When the gas-phase reaction TiCl3(NHMe) → TiHCl3 + HN=CH2 is calculated with r2SCAN-D4//PBE0-D3(BJ) (remark: not checked against measurements; the saddle lies below the separated products), the single-step barrier height in enthalpy at 298 K is 214.3 kJ/mol.
We ran LDA on r2SCAN+rVV10 geometries on a substrate-free TiO2 film (tetragonal rutile, P42/mnm) with (110) orientation and 4 layers of cations (2×1 supercell, 2 HF adsorbed on each surface per 38 Å² cell) (remark: not checked against measurements; these methods wrongly put other TiO2 phases below rutile) and found that its E − E(bulk P42/mnm rutile + free HF) at 0 K is -149.9 meV per cation.